1. C14 MgCo2: r2SCAN ΔEf 0.02 eV per atom
2. orthorhombic cesium ruthenate (Cs2RuO4) (Pnma), double counting: following, bands: r2scan, kelvin: 1000, wavelength: 633: r2SCAN+DMFT at 1000 K with a U on the anions, paramagnetic, from the conductivity under 0.5 eV (remark: as a metal, which may be false) effective plasma frequency ωp from the DMFT optical spectral weight below 0.5 eV 0.24 eV
3. tetragonal CuZn2AlS4 (I-42m): r2SCAN cell volume per atom 19.0 Å³ per atom
4. monoclinic TaVC (P2/m): r2SCAN+rVV10 elastic shear modulus 142 GPa, modulus of elasticity 359 GPa
5. ilmenite NiTiO3 (R-3): r2SCAN computed min. direct gap 2.43 eV
6. tetragonal Zn2GeS4 (I-42m): r2SCAN+rVV10 mean linear thermal expansion coefficient at 300 K within the full quasi-harmonic approximation (r2SCAN) 8.7 ppm/°C, r²SCAN fraction of the positive part of CTE(300 K) compensated by modes with γi < 0 1 %, minimum eigenvalue of the thermal expansion tensor at T = 300 K calculated with r2SCAN 2.5 ppm/°C, largest principal thermal expansion coefficient at 300 K calculated with r2SCAN 11.5 ppm/°C
7. monoclinic Pr2Rh2Cu (C2/c): r2SCAN TDDFT absorption depth at 30.4 nm 17.4 nm, TDDFT absorption depth at 58.4 nm 7.9 nm, TD-DFT reflectivity R at λ = 30.4 nm 1.56 %, TD-DFT reflectivity R at λ = 58.4 nm 7.7 %
8. La2N2S (C2/m): r2SCAN bulk modulus 94 GPa